Computed values

- orthorhombic Cr3CAs(1 1 0) (space group Cmcm), 8.4 Å film: r2SCAN (remark: not the ground state; doubtful) ⟨d_NN⟩ 2.047 Å, slab thickness between the outermost nuclei 8.193 Å, shortest nearest-neighbor distance 1.877 Å
- RuPt3, film with its surfaces parallel to the (110) planes, about 10 Å thick ({100} on the underlying cubic axes), with Au for the outermost Pt: PBEsol ⟨d_NN⟩ 2.668 Å, thickness between the outermost atoms 8.003 Å, nearest-neighbor distance between a substituted site and the rest of the film 2.723 Å
- IrRh2Zn (space group I-4m2), (100) surface, 7.6 Å film: r2SCAN ⟨d_NN⟩ 2.606 Å, slab thickness between the outermost nuclei 5.824 Å, shortest nearest-neighbor distance 2.568 Å
- tetragonal Np2Rh2In(1 0 0) (space group P4/mbm), 3.7 Å film: PBEsol ⟨d_NN⟩ 2.606 Å, slab thickness between the outermost nuclei 2.627 Å, shortest nearest-neighbor distance 2.587 Å